tetragonal La2Rh3CuGa4 (P-4m2, #115) by r2SCAN → lattice constant a 4.306 Å, lattice constant c 10.12 Å
orthorhombic ordered HgS0.75Se0.25 (Pmn2_1, #31) by r2SCAN → lattice constant a 8.485 Å, lattice constant b 7.351 Å, lattice constant c 6.936 Å, density 7.504 g/cm³, mean distance to the nearest neighbour 2.583 Å, mean distance from Se to its 4 nearest neighbours 2.676 Å
Nb5Cr (Cmmm) by r2SCAN → lattice constant a 4.690 Å, lattice constant b 13.39 Å, lattice constant c 3.240 Å
hexagonal Ru3Rh (P-6m2, #187), Co-on-Rh substitution (site 2 of 2), 16.7% Co substitution by r2SCAN → lattice constant a 2.700 Å, lattice constant c 25.56 Å, mean distance from the doped site to its 12 nearest neighbours 2.622 Å, change in volume per atom -0.742 %
trigonal CsTlTe (P3m1, #156) by r2SCAN → lattice constant a 5.111 Å, lattice constant c 6.150 Å
cubic ZrPtNi4 (F-43m, #216) by r2SCAN → lattice constant a 6.725 Å
Rh4Co5 (I4/mmm), Zn substituting for Co (next to 8 Co and 4 Rh), 1 in 15 by r2SCAN → lattice constant a 7.791 Å, lattice constant c 3.722 Å, mean distance from the doped site to its 12 nearest neighbours 2.601 Å, change in volume per atom 0.452 %
trigonal ordered Ga0.5Al1.5NP (P3m1, #156) by r2SCAN → lattice constant a 3.503 Å, lattice constant c 11.54 Å, density 3.259 g/cm³, mean distance to the nearest neighbour 2.063 Å, shortest distance between two atoms 1.895 Å